| Crystal | Symmetry | System | Functional | Remark | Result | experimental value |
|---|---|---|---|---|---|---|
| HgCdSeTe | Pmm2, #25 | - | r2SCAN meta-GGA | - | largest Cd–ligand distance in the first coordination shell 2.821 angstrom | - |
| Cd2ZnS2Se | Imm2 | -1.2% uniaxial strain along [010] | DFT (PBEsol) | without LO-TO splitting | top zone-centre optical mode 310 cm⁻¹ | - |
| NbSe₂ | - | nanosheet | DFT (PBE) | - | electronic density of states near the Fermi level (within about 0.2 eV) 0.909 states/eV per atom | - |
| Rb₂Co₃MnF₁₂ | R-3m, #166 | - | PBE+U | - | magnetic moment per atom 0.33 μB per atom | - |
| MnFe₂ | P-3m1, #164 | - | DFT (PBE) | - | lowest ω_opt(Γ) (< 0 if imaginary) 150.3 cm⁻¹ | - |
| WMoSe₄ | - | nanosheet, biaxial strain ε∥ = +1% | DFT (PBEsol) | - | E_vac − E_VBM 5.29 eV | - |
| CoPtPd₂Si₄ | Pm, #6 | - | PET-OMat-S (machine-learned potential) | - | formation energy per atom -0.56 eV per atom | - |
| RuCo₂Si₆ | P-3m1, #164 | - | MACE-MPA-0 (machine-learned potential) | - | formation energy per atom -0.41 eV per atom | - |
| TiZrGe | Cmcm, #63 | -2.4% (001) biaxial strain | PET-MAD-S 1.6 (machine-learned potential) | - | V/N 17.9 Å^3/atom | - |
| TaNb₂VO₁₀ | Pm, #6 | uniaxially strained by -2.4% along [010] | PET-OMat-S+D3(BJ) (machine-learned potential) | - | energy difference ΔE with respect to the unstrained lattice 5.345 meV/atom; longitudinal stress in uniaxial tension (+) or compression (−) -5.140 GPa | - |
| In8TeSSe6 | R3m | -3% biaxial strain in the (0001) plane, other dimensions held | HSE06@PBE | - | theoretical min. direct gap 1.365 eV | - |
| ScInAlN3 | Imm2 | -1.5% uniaxial strain along [100] | DFT (PBE) | - | energy difference ΔE with respect to the unstrained lattice 2.997 meV/atom; longitudinal stress in uniaxial tension (+) or compression (−) -5.687 GPa | - |
| MgSiO3 | R3c | - | r²SCAN+rVV10 | - | hole eff. mass (directional harmonic avg.) 1.775 m₀; modulus of rigidity (Hill average) 158.2 GPa; Hill Young's modulus EH 391.4 GPa; elastic constant C11 505.2 GPa; elastic constant C12 167.6 GPa | MgSiO3 (perovskite (GdFeO3 type), Pnma): shear modulus = 184.2 GPa (Hill average); MgSiO3 (phase not stated): Young's modulus = 90 GPa (ceramic) |
| SiC | P-6m2 | - | r2SCAN meta-GGA | - | mass density 3.701 g/cm3; average nearest-neighbor distance 2.083 angstrom; a-axis lattice constant 2.856 angstrom; c lattice constant 2.546 angstrom; d_min(Si–any atom) 2.083 angstrom | SiC (6H, P63mc): density = 3210 kg/m³, or 3.21 g/cm³ (300 K) |
| PtNi₅ | Cmmm, #65 | spin polarisation off | DFT (PBEsol) | doubtful: it includes the strain energy of another functional's geometry | E − E(FM start) 41.20 meV per Ni atom | - |
| TaMoS₄ | P-6m2, #187 | - | PBE+D3(BJ) | - | formation energy per atom -1.09 eV per atom | - |